First-principles data

When tetrakis(dimethylamido)zirconium adsorbed on clean Cu(111) (0.88 nm² periodic slab model) is calculated with transition-state theory on r2SCAN+rVV10 (remark: crowded by its periodic images), the Arrhenius activation energy Ea,des for desorption of the intact molecule, T = 250 °C is 2.00 eV, the log10(A_des / s⁻¹) for molecular desorption at 250 °C is 22.5, the 150 °C rate constant for desorption as the intact molecule, as log10(k/s⁻¹) is -1.3, the 250 °C rate constant for desorption as the intact molecule, as log10(k/s⁻¹) is 3.3, the 350 °C rate constant for desorption as the intact molecule, as log10(k/s⁻¹) is 6.3 and the 450 °C rate constant for desorption as the intact molecule, as log10(k/s⁻¹) is 8.5.